Simulation summary

At the r2SCAN meta-GGA level, AuIn3K (I4mm, #107) shows a magnitude of e²qQ/h at the Au site of 75.2 MHz and a highest Au NQR frequency of 37.6 MHz. According to r2SCAN + SOC, Au4MnY (P4/mmm, #123) has a Mn orbital magnetic moment (spin quantization axis along c) of 0.007 μ_B, an Y orbital magnetic moment (spin quantization axis along a) of 0.017 μ_B and a Mn orbital magnetic moment (spin quantization axis along a) of -0.005 μ_B.